Computed values

crystal  symmetry  case  functional  (0001) out-of-plane strain [%]
δ′-NbN  P63/mmc  +0.5% biaxial strain in the (0001) plane  PBEsol  -0.272
HfPtSe₃Te  P3m1, no. 156  (0001) biaxial strain, ε = +2%  PBE+D3(BJ)  -1.766
In₆P₂As₃Sb  P3m1, no. 156  (0001) biaxial strain, ε = +2%  r2SCAN  -2.015
HfSnS2Te2  P3m1  -0.5% biaxial strain in the (0001) plane  PBE+D3(BJ)  0.379
GaBNP  P6̄m2, no. 187  (0001) biaxial strain, ε = -2.4%  PBE+D3(BJ)  -0.057
La2O3  P6/mmm  -1% biaxial strain in the (0001) plane  PBEsol  0.413
GeBi₂Sb₂I₂  R3̄m, no. 166  (0001) biaxial strain, ε = -1.6%  rev-vdW-DF2  1.328
VN  P63/mmc  -2% biaxial strain in the (0001) plane  r2SCAN  0.922
WMoS4  P-3m1  +0.5% biaxial strain in the (0001) plane  PBE+D3(BJ)  -0.165
Ge₂BiGaTe₅  P3m1, no. 156  (0001) biaxial strain, ε = -4.5%  rev-vdW-DF2  3.389
NaBiS₂ (sodium bismuth sulfide)  R3̄m, no. 166  (0001) biaxial strain, ε = +2.25%  PBEsol  -1.996
shandite-type Co₃Sn₂S₂  -  (0001) biaxial strain, ε = +0.5%  PBE  -0.295
InGaSSe  P6̄m2, no. 187  (0001) biaxial strain, ε = -2%  PBE+D3(BJ)  1.258
Pt₂NiCu₃  P3̄m1, no. 164  (0001) biaxial strain, ε = -1%  PBE  0.848
nevskite (bismuth monoselenide)  P3̄m1, no. 164  (0001) biaxial strain, ε = +0.8%  PBE+D3(BJ)  -0.938
TaWS2Se2  P-6m2  -1.5% biaxial strain in the (0001) plane  r²SCAN+D3(BJ)  0.563
ordered GaTe₀.₅Se₀.₅  P3m1, no. 156  (0001) biaxial strain, ε = +1.2%  PBE+D3(BJ)  -0.878
AlIn₂GaO₆  R3, no. 146  (0001) biaxial strain, ε = -3%  PBE  2.582
PbB₂GeO₆  R3̄, no. 148  (0001) biaxial strain, ε = -0.5%  PBE  0.627
HfN (hafnium nitride)  P6₃/mmc, no. 194  (0001) biaxial strain, ε = -3%  PBE  1.658
ordered Ga₀.₆₂₅Al₀.₃₇₅Se  P3m1, no. 156  (0001) biaxial strain, ε = +2%  PBE+D3(BJ)  -1.168
InCo₃BiS₂  R3̄m, no. 166  (0001) biaxial strain, ε = -1.5%  PBEsol  0.899
2H-copper gallium oxide  P6₃/mmc, no. 194  (0001) biaxial strain, ε = +1.5%  PBE  -0.610
InGa3Se3S  P3m1  -1% biaxial strain in the (0001) plane  r²SCAN+D3(BJ)  0.603